Calculated properties

Task: estimate the HISS result for a vacant Hf site in monoclinic hafnium oxide (total magnetic moment 1 μB for q = +1 and 0 μB for q = 0) (remark: the same atoms are lower as another defect; such barriers missed their lab check, and real ones can be far lower).
Answer: classical e⁻ capture barrier (CCD curve crossing, q_initial = +1) 2.23 eV and Marcus electron-capture barrier, q = +1 2.49 eV

Task: estimate the DD-r²SCAN result for a F-for-N substitution neighboring a vacant Ga site in wurtzite gallium nitride (total magnetic moment 1 μB for q = 0 and 0 μB for q = -1) (remark: such barriers missed their lab check, and real ones can be far lower).
Answer: classical e⁻ capture barrier (CCD curve crossing, q_initial = 0) 0.49 eV, Marcus electron-capture barrier, q = 0 0.58 eV and nonradiative hole capture barrier in the Marcus approximation, charge state -1 before capture 0.54 eV

Task: estimate the r²SCAN result for Re on Si's site in zinc-blende SiGe (F-43m) (an ordered alloy, net spin 1 μB at charge 0 and 0 μB at charge -1) (remark: such barriers missed their lab check, and real ones can be far lower).
Answer: classical e⁻ capture barrier (CCD curve crossing, q_initial = 0) 1.32 eV, Marcus electron-capture barrier, q = 0 1.49 eV and nonradiative hole capture barrier in the Marcus approximation, charge state -1 before capture 0.24 eV

Task: estimate the r²SCAN result for Te on O's site in β-Ga2O3 (C2/m) (on the O site with 4 Ga neighbours at a mean 2.01 Å, net spin 0 μB at charge +6 and 1 μB at charge +5, in a metastable form at charge +5) (remark: it has rearranged away from the named sites; the same atoms are lower as another defect; one charge is never the lowest (negative U); an unsure charge correction; the host also self-traps holes; such barriers missed their lab check, and real ones can be far lower).
Answer: classical hole capture barrier at charge +5 from the configuration coordinate diagram 0.15 eV

Task: estimate the DD-r²SCAN result for a vacant Zr site in baddeleyite (zirconia) (spin magnetic moments of 0 and 1 μB in charge states -2 and -3, respectively, metastable in charge state -2) (remark: one charge is never the lowest (negative U); a lower electronic state was found; one vibration describes it poorly; the carrier changes its orbital on the way; the host also self-traps holes; such barriers missed their lab check, and real ones can be far lower).
Answer: classical hole capture barrier at charge -3 from the configuration coordinate diagram 0.12 eV and nonradiative hole capture barrier in the Marcus approximation, charge state -3 before capture 0.15 eV

Q: What does DD-r²SCAN give for a substitutional S dopant neighboring a substitutional Sn dopant in silicon-I (total magnetic moment 1 μB for q = +1 and 0 μB for q = 0) (remark: from an extrapolated curve; such barriers missed their lab check, and real ones can be far lower)?
A: The classical e⁻ capture barrier (CCD curve crossing, q_initial = +1) is 1.33 eV.

Task: estimate the HISS result for H at an interstitial site in zinc-blende indium phosphide (F-43m, no. 216) (spin magnetic moments of 1 and 0 μB in charge states 0 and -1, respectively, metastable in charge state 0) (remark: one charge is never the lowest (negative U); from an extrapolated curve; such barriers missed their lab check, and real ones can be far lower).
Answer: classical hole capture barrier at charge -1 from the configuration coordinate diagram 0.03 eV

Task: estimate the DD-r²SCAN result for interstitial N in α-quartz SiO2 (P3221) (net spin 0 μB at charge +1 and 1 μB at charge 0) (remark: a lower electronic state was found; such barriers missed their lab check, and real ones can be far lower).
Answer: classical hole capture barrier at charge 0 from the configuration coordinate diagram 0.62 eV and nonradiative hole capture barrier in the Marcus approximation, charge state 0 before capture 0.55 eV

Q: What does r²SCAN give for a vacant O site in zircon-type hafnium silicate (total magnetic moment 0 μB for q = -2 and 1 μB for q = -3) (remark: the spin is unsure; a lower electronic state was found; such barriers missed their lab check, and real ones can be far lower)?
A: The classical e⁻ capture barrier (CCD curve crossing, q_initial = -2) is 0.10 eV and the Marcus electron-capture barrier, q = -2 is 0.10 eV.

Q: What does DD-r²SCAN give for a Bi-for-In substitution in cubic indium oxide (6-fold O-coordinated In site, mean distance 2.19 Å, total magnetic moment 1 μB for q = +1 and 0 μB for q = 0) (remark: the host also self-traps holes; such barriers missed their lab check, and real ones can be far lower)?
A: The classical hole capture barrier at charge 0 from the configuration coordinate diagram is 0.71 eV and the nonradiative hole capture barrier in the Marcus approximation, charge state 0 before capture is 0.60 eV.

Q: What does HISS give for an Ag-for-Zn substitution in wurtzite zinc oxide (P6_3mc, no. 186) (total magnetic moment 2 μB for q = +1 and 1 μB for q = 0) (remark: from an extrapolated curve; such barriers missed their lab check, and real ones can be far lower)?
A: The classical e⁻ capture barrier (CCD curve crossing, q_initial = +1) is 1.96 eV.

Q: What does HSE give for the Si self-interstitial in beta-silicon nitride (total magnetic moment 1 μB for q = -1 and 0 μB for q = -2) (remark: such barriers missed their lab check, and real ones can be far lower)?
A: The classical e⁻ capture barrier (CCD curve crossing, q_initial = -1) is 0.06 eV, the Marcus electron-capture barrier, q = -1 is 0.00 eV and the nonradiative hole capture barrier in the Marcus approximation, charge state -2 before capture is 2.21 eV.

Task: estimate the r²SCAN result for interstitial Ta in 4H-SiC (P63mc) (net spin 1 μB at charge +4 and 0 μB at charge +3) (remark: the same atoms are lower as another defect; an unsure charge correction; one charge would lose its carrier to a band; such barriers missed their lab check, and real ones can be far lower).
Answer: classical hole capture barrier at charge +3 from the configuration coordinate diagram 0.16 eV and nonradiative hole capture barrier in the Marcus approximation, charge state +3 before capture 0.16 eV

Q: What does HSE give for a substitutional Cu dopant in α-germanium (total magnetic moment 1 μB for q = -2 and 0 μB for q = -3) (remark: such barriers missed their lab check, and real ones can be far lower)?
A: The classical e⁻ capture barrier (CCD curve crossing, q_initial = -2) is 0.03 eV, the Marcus electron-capture barrier, q = -2 is 0.03 eV and the nonradiative hole capture barrier in the Marcus approximation, charge state -3 before capture is 0.82 eV.

Q: What does HISS give for F at an interstitial site neighboring H at an interstitial site in monoclinic IGZO (P2/m, no. 10) (ordered cations, spin moment of 1 μB in the +1 charge state and 0 μB in the 0 charge state) (remark: the same atoms are lower as another defect; such barriers missed their lab check, and real ones can be far lower)?
A: The classical e⁻ capture barrier (CCD curve crossing, q_initial = +1) is 0.34 eV, the Marcus electron-capture barrier, q = +1 is 0.47 eV, the classical hole capture barrier at charge 0 from the configuration coordinate diagram is 0.02 eV and the nonradiative hole capture barrier in the Marcus approximation, charge state 0 before capture is 0.03 eV.

Task: estimate the DD-r²SCAN result for S on O's site in alpha-Al2O3 (R-3c) (net spin 1 μB at charge +1 and 0 μB at charge 0) (remark: one charge is never the lowest (negative U); such barriers missed their lab check, and real ones can be far lower).
Answer: classical hole capture barrier at charge 0 from the configuration coordinate diagram 0.54 eV and nonradiative hole capture barrier in the Marcus approximation, charge state 0 before capture 0.41 eV